First-principles data

crystal; symmetry; case; theory; remark; isotropic hyperfine parameter a(⁶⁹Ga) [MHz]; dipolar hyperfine coupling T(⁶⁹Ga) (A∥ = A_iso + 2T) [MHz]
β-Ga2O3; C2/m; Be on Ga's site next to F on O's site, charge +1, spin 1/2, on the Ga site with 4 O at a mean 1.84 Å and the O site with 3 Ga at a mean 1.91 Å, about C1 symmetry, nucleus: Ga with 6 O at 1.91 to 2.13 Å, 2.13 Å from the atom with the most spin; DD-PBE0 on HSE06 geometries; the isotropic part lacks core polarization; -32.4; -0.37
gallium nitride (GaN); -; hydrogen–lithium complex (H_i–Li_Ga), charge +1, spin 1, about Cs symmetry, nucleus: Ga with 4 N at 1.93 to 1.95 Å, 1.95 Å from the atom with the most spin, mean of 2 alike, the higher in isotropic coupling's size of 2 such; r2SCAN on HSE06 geometries; "the isotropic part lacks core polarization; in a test radical the isotropic part was over 25% off the all-electron value"; -55.0; 1.21
gallium arsenide (GaAs); -; vacancy–tin complex (V_As–Sn_Ga), charge +1, spin 1/2, about Cs symmetry, nucleus: Ga with 4 As at 2.45 to 2.46 Å, 7.85 Å from the atom with the most spin; PBEsol on HSE06 geometries; "this charge is never the stable one; the isotropic part lacks core polarization"; 102; 5.62
gallium phosphide (GaP); -; gallium-site hafnium (Hf_Ga), charge 0, spin 1/2, about D2 symmetry, nucleus: Ga with 4 P at 2.35 to 2.36 Å, 3.9 Å from the atom with the most spin, mean of 4 alike, the lower in isotropic coupling's size of 2 such; r2SCAN on HSE06 geometries; "the isotropic part lacks core polarization; in a test radical the isotropic part was over 25% off the all-electron value"; 53.3; 0.94
theta-Al2O3; No. 12; hydrogen–gallium complex (H_i–Ga_Al), charge 0, spin 1/2, on the Al site with 4 O at a mean 1.77 Å, about C1 symmetry, nucleus: Ga with 4 O at 1.83 to 1.89 Å and 1 H at 1.97 Å, part of the defect, 1.97 Å from the atom with the most spin; DD-PBE0 on HSE06 geometries; "this charge is never the stable one; the isotropic part lacks core polarization"; 12.2; 20.5